W at the Σ11 (113)[1-10] symmetric tilt grain boundary in fcc Ir, segregant areal density 1.17 nm^-2 | DFT (PBEsol) (remark: the same calculation in r2SCAN missed its lab check) | segregation energy at the most stable site, relative to the most stable site in bulk Ir (negative = bound) -0.06 eV